Calculated properties

Within DFT-r2SCAN, Ti at the symmetric [1-210] tilt grain boundary with (20-21) boundary plane in hcp Ru (substituting for Ru 2.2 Å from the boundary plane, one solute atom per 0.72 nm²) (remark: this method missed its lab check) is found to have a segregation energy relative to a substitutional site in bulk Ru (negative = favorable segregation) of -0.12 eV.

A surface F atom (bonded to Si; level with the surface's top heavy atom; one of 9 alike) of β-Si3N4(0001) with 6.0 F and 6.0 NH per nm² was studied in r2SCAN+rVV10, where its length of the F–Si bond equals 1.59 Å.

Within DFT-r2SCAN, RbHg2 in Imma, #74 (r2SCAN structure, axes a < b < c) is found to have an a-axis ρ₀λ figure of merit in the constant-mean-free-path approximation of 20.1 ×10⁻¹⁶ Ω m², a resistivity–mean free path product for transport along b, constant-λ approximation of 19.7 ×10⁻¹⁶ Ω m², a (ρ₀λ)_c, constant mean free path of 27.8 ×10⁻¹⁶ Ω m² and a ratio λ/⟨σ⟩ of mean free path to direction-averaged conductivity (constant λ) of 22.0 ×10⁻¹⁶ Ω m².

Within HSE06 on r2SCAN+rVV10 geometries, an isolated slab with 6 metal-atom layers built from bulk P42/nmc Hf0.5Zr0.5O2 in the (001) orientation (indexed on a 3.6 × 3.6 × 5.2 Å cell, Hf and Zr in alternate planes, with 1 HCl taken up on each face per 26 Å² cell) (remark: not checked against measurements; the film left that phase as it relaxed, and what it became depends on the search) is found to have a surface excess energy per unit area relative to the parent crystal and gaseous HCl at 0 K, averaged over both sides of 0.105 J/m^2, an energy with respect to the bulk monoclinic (P21/c) phase and isolated HCl at 0 K of 152.4 meV per cation and a [E(slab + n HCl) − E(bare slab) − n E(HCl)]/n of -1.909 eV.